Calculated properties

NiCu2 in P-3m1; DFT-HSE06; calculated E_gap 0.00 eV
SrNiZnGa in R3m; DFT-PBEsol; ΔHf -0.31 eV/atom
Al5N2As3 in Imm2, #44; DFT (LDA); N(E) within ~0.2 eV of EF 0.054 states/eV per atom
PtSrGe3 in Fmm2, #42; DFT-PBEsol; atomic volume 20.2 Å³/atom